DFT results

HSEsol run on MgAg₆Bi in P6̄m2 finished: DOS within ~0.4 eV of E_F = 0.299 states/eV per atom
PBEsol run on MgY₂CoC in P4/mmm, palladium substituting for cobalt, 1 in 6 finished: DOS within ~0.4 eV of E_F = 0.627 states/eV per atom
PBEsol run on Y3Zn2Al7 in C2/m, Zr substituting for Y (16-fold site), 1 in 9 finished: DOS within ~0.4 eV of E_F = 0.384 states/eV per atom
HSE12s run on RhCu₂Al₄ in Cmmm finished: DOS within ~0.4 eV of E_F = 0.189 states/eV per atom
r2SCAN run on Sc6Ir5Pt in Cmmm, neutral Sc vacancy (next to 7 Ir, 1 Pt and 6 Sc), 36-atom cell finished: DOS within ~0.4 eV of E_F = 0.311 states/eV per atom
r2SCAN+rVV10 run on ThIr₂Ge₂ in Cmme, tin substituting for germanium (5-fold site), 1 in 12 finished: DOS within ~0.4 eV of E_F = 0.465 states/eV per atom
r2SCAN run on Yb₃InC in Pm3̄m, nitrogen substituting for carbon, 1 in 7 finished: DOS within ~0.4 eV of E_F = 5.501 states/eV per atom
PBEsol run on Mg₁₄YMn in P6̄m2, neutral yttrium antisite on the magnesium site (next to 10 Mg, 1 Mn and 1 Y), 32-atom cell finished: DOS within ~0.4 eV of E_F = 0.599 states/eV per atom, electron spin polarization in an energy window around E_F = -13.68 %, cell spin magnetic moment = 7.808 Bohr magnetons, highest spin moment of any atom = 3.942 Bohr magnetons
optB86b-vdW run on antiperovskite Cu₄N in Pm3̄m finished: DOS within ~0.4 eV of E_F = 0.345 states/eV per atom
PBEsol run on Fr₂AlSb₂ in C2/c (remark: doubtful: the average over energy may be far from the value at the Fermi level itself, and can even change the other way) finished: DOS within ~0.4 eV of E_F = 0.761 states/eV per atom
HSE06 run on Mg₄CuIn in C2/c, zinc substituting for magnesium (13-fold site), 1 in 16 finished: DOS within ~0.4 eV of E_F = 0.308 states/eV per atom
r2SCAN run on Ti₄CuAl in P4/mmm, neutral copper antisite on the titanium site (next to 4 Al and 8 Ti), 24-atom cell (remark: doubtful: the average over energy may be far from the value at the Fermi level itself, and can even change the other way) finished: DOS within ~0.4 eV of E_F = 0.830 states/eV per atom
LDA run on W₃CrB₄ in P1 finished: DOS within ~0.4 eV of E_F = 0.473 states/eV per atom
HSE06 run on CaYPd₆ in P4/mmm, neutral yttrium antisite on the palladium site (next to 4 Ca and 8 Pd), 32-atom cell finished: DOS within ~0.4 eV of E_F = 0.255 states/eV per atom
HSE06 run on SrMg2ScAu4 in R-3m finished: DOS within ~0.4 eV of E_F = 0.428 states/eV per atom
SOGGA run on ScVIr6 in P4/mmm finished: DOS within ~0.4 eV of E_F = 0.753 states/eV per atom, VIr₃–ScIr₃ mixing energy (Pm3̄m endmembers as reference) = -19.47 meV atom⁻¹